DFT results

PBE gives the Cu3In2AlO6(100) surface (C2/m) (14.3 Å thick layer) a surface formation energy of 1.59 J m⁻².
HSE06@PBE predicts that the (100) surface of LiGaSSe (Pmn21) (7.8 Å film) has a computed lowest direct bandgap of 3.281 eV.
PBE0@PBE predicts that Sr2HfSnO6 (P4/m) has a computed energy band gap of 6.10 eV.
PBEsol gives TiNb4AlC2 (P-6m2) an electronic density of states near the Fermi level (within about 0.4 eV) of 0.688 states/eV per atom.
PBEsol predicts that a thin film exposing the (311) face of AuGe2 (slab thickness of about 8 Å) (remark: doubtful) has an electronic density of states near the Fermi level (within about 0.2 eV) of 0.341 states/eV per atom.
r²SCAN predicts that Ga substituting for Al in Ti4AlC2As (P-6m2) (1 in 4) has a substitutional energy of -0.20 eV.
LAK gives a Sb_Ge center in SiGe2N4 (I-42d) (sublattice concentration 1/8) a net magnetic moment of the simulation cell (spin only) of 1 μ_B and a highest spin moment of any atom of 0.198 μ_B.
PBEsol gives TcNi (P4/mmm) a bulk resistivity × MFP, c direction of 4.875 10⁻¹⁶ Ω m².
HSE06 predicts that the ordered Sc0.5In0.5N(110) surface (P4/mmm) (9.2 Å thick layer) has a CBM depth below vacuum of 3.51 eV.
Experiment gives undoped Si3N4 (amorphous) a band gap of 5.0 eV (298 K). HSE06@PBE predicts that a Si_N^{0} center in willemite-II silicon nitride (simulation box of 28 atoms) has a computed largest E_g near the Fermi energy of 2.062 eV, a computed energy gap between occupied and unoccupied states of 1.271 eV, a net magnetic moment of the simulation cell (spin only) of 1 μ_B and a highest spin moment of any atom of 0.234 μ_B.
GW (G₀W₀@PBE) gives Mg2SiGeO6 (R3) a computed energy band gap of 7.65 eV.
PBEsol gives the TaVO4(100) surface (Cmmm) (9.8 Å thick layer) a workfunction of 4.19 eV.